DFT results

Formula; Symmetry; Case; Theory; Remark; Result
Ca3PbO4; C2/m; -; PBE+D3(BJ); doubtful; hole eff. mass (directional harmonic avg.) 4.735 m_0
Ga2InN3; I-4m2; -; LDA; -; hole eff. mass (directional harmonic avg.) 0.223 m_0
Rb3Ge3Br2ClI6; Cm; -1.5% biaxial strain in the (001) plane; PBE; -; hole eff. mass (directional harmonic avg.) 0.060 m_0
ScLaB2S6; R-3; lattice fixed to that of LuScB2S6; r2SCAN; -; hole eff. mass (directional harmonic avg.) 0.660 m_0
monoclinic Li2CO3; -; -; PBE+D4; doubtful; hole eff. mass (directional harmonic avg.) 5.862 m_0
GaAlHgS4; P2; applied [010]–[100] shear of +3%; PBEsol; doubtful; hole eff. mass (directional harmonic avg.) 0.493 m_0
beta-GaLiO2; -; biaxial ε_∥ = -0.5%, (010) plane; mBJ; -; hole eff. mass (directional harmonic avg.) 1.528 m_0
TiMg2SiO6; R3; biaxial ε_∥ = -0.8%, (10-10) plane; mBJ; doubtful; hole eff. mass (directional harmonic avg.) 2.048 m_0
Tl2Y2S3O; Pm; +2% biaxial strain in the (001) plane; PBE; -; "hole eff. mass (directional harmonic avg.) 0.461 m_0; energy relative to the unstrained structure 6.329 meV/atom; mean in-plane stress (negative in compression) 1.970 GPa"
Ga2MnO4; Fd-3m; -; PBEsol; doubtful; hole eff. mass (directional harmonic avg.) 3.886 m_0
AlGaAs2; P3m1; -; PBEsol; -; hole eff. mass (directional harmonic avg.) 0.166 m_0
ZnCdCl4; -; atomically thin sheet, under an in-plane biaxial strain of +3.6%; PBE; doubtful; hole eff. mass (directional harmonic avg.) 6.121 m_0